Calculated properties

compound & symmetry & method & density of states within about 0.4 eV of the Fermi level [states/eV per atom] \\
\hline
CoNi5S8 & I-4m2 & DFT-PBEsol & 0.575 \\
Nb$_2$Ru & #164 & r2SCAN+SOC & 0.525 \\